Calculated properties

formula; symmetry; theory; remark; energy of mixing from InPSSe3 and InPSTe3 in the P1 structure [meV/atom]
In2 P2 S2 Se1 Te5; No. 1; HSE06 hybrid DFT; doubtful: it includes the strain energy of another functional's geometry; 4.344